DFT results

We ran r2SCAN meta-GGA on NiSbTe (Pmn21) and found that its DOS at the Fermi level is 0.58 per eV per atom.
We ran r2SCAN meta-GGA on InSc₄GeN₂ (P6̄m2) and found that its DOS at the Fermi level is 0.42 per eV per atom.
We ran r2SCAN meta-GGA on SrCaMgIn (F-43m) and found that its DOS at the Fermi level is 0.54 per eV per atom.
We ran r2SCAN meta-GGA on LaRh2GeSi (I4mm) and found that its DOS at the Fermi level is 0.49 per eV per atom.
When Ag₂Ca₃Ge₂ (Pbcm) is calculated with r2SCAN meta-GGA, the DOS at the Fermi level is 0.15 per eV per atom.
When Mn₇TiP₁₂O₄₈ (P1) is calculated with r2SCAN+U, the DOS at the Fermi level is 0.27 per eV per atom.
When CaMgIrSn (Cmc21) is calculated with r2SCAN meta-GGA, the DOS at the Fermi level is 0.39 per eV per atom.
When ZnRhFeV (F4̄3m) is calculated with r2SCAN meta-GGA, the DOS at the Fermi level is 0.52 per eV per atom.